| compound | case | functional | remark | mean Born effective charge of O along a [e] | mean Born effective charge of O along b [e] | mean Born effective charge of O along c [e] | mean Born effective charge of N along a [e] | mean Born effective charge of N along b [e] | mean Born effective charge of N along c [e] |
|---|---|---|---|---|---|---|---|---|---|
| anatase TiO2 with 1 Sb for Ti and 1 N for O in 16 formula units | lowest arrangement found, stress-free, space group Pm, the ideal anatase cell's axes a ≤ b | PBEsol on r2SCAN+rVV10 geometries | not checked against measurements | -3.21 | -3.13 | -2.80 | -1.40 | -4.48 | -3.47 |